Simulation summary

Compound, Case, Method, Remark, a [angstrom], b-axis lattice constant [angstrom], Unit-cell dimension along the c axis [angstrom]
"Al/Ta co-substituted Pca2₁ ZrO2 (Al on 6.25% of cation sites, Ta on 6.25% of cation sites)", "(001) film, 0% biaxial strain, one Zr28Al2Ta2O64 SQS", PBEsol, not checked against measurements, 5.257, 5.012, 5.046